Calculated properties

According to DFT (PBEsol), BaPtGa2 [#166] has a density of states within about 0.2 eV of the Fermi level of 0.796 states/eV per atom, a mean Fermi velocity of 4.498 10⁵ m/s, a shear modulus (Hill average) of 28.64 GPa, a Young's modulus (Hill average) of 75.24 GPa, an elastic constant C11 of 140.1 GPa and an elastic constant C12 of 65.14 GPa.
According to TM, a (110)-oriented surface of nickel monoboride (NiB) [#141] (5.2 Å thin film) has a density of states within about 0.2 eV of the Fermi level of 0.443 states/eV per atom.
At the SOGGA level, Ru2PtNi [#160] shows a density of states within about 0.2 eV of the Fermi level of 1.299 states/eV per atom and a mean Fermi velocity of 3.572 10⁵ m/s.
According to SCAN+rVV10, the CaAuGa (100) surface [#12] (7.7 Å thin film) has a density of states within about 0.2 eV of the Fermi level of 0.621 states/eV per atom.
At the HSEsol level, LaY4Se5 [R-3m] shows a density of states within about 0.2 eV of the Fermi level of 0.455 states/eV per atom.
According to r2SCAN meta-GGA, the BaRh2Sb (10-10) surface [#166] (7.8 Å thin film) (remark: doubtful: the average over energy may be far from the value at the Fermi level itself, and can even change the other way) has a density of states within about 0.2 eV of the Fermi level of 0.493 states/eV per atom.
According to HSE06 hybrid DFT, the TaW (100) surface [#2] (10.5 Å thin film) has a density of states within about 0.2 eV of the Fermi level of 0.751 states/eV per atom.
At the r2SCAN meta-GGA level, the CoAl2Si2 (010) surface [#12] (7.3 Å thin film) shows a density of states within about 0.2 eV of the Fermi level of 0.289 states/eV per atom.
According to OFR2, CaRuCoAs2 [#119] has a density of states within about 0.2 eV of the Fermi level of 0.434 states/eV per atom.
At the MS-PBEl level, GeSi6C [R3m] shows a density of states within about 0.2 eV of the Fermi level of 0.034 states/eV per atom.
According to DFT-LDA, the (100) surface of SrCoSi [P4/nmm] (9.7 Å film) has a density of states within about 0.2 eV of the Fermi level of 0.835 states/eV per atom.
At the r2SCAN meta-GGA level, the (010) surface of CaYRhGa [Amm2] (4.0 Å film) shows a density of states within about 0.2 eV of the Fermi level of 0.666 states/eV per atom.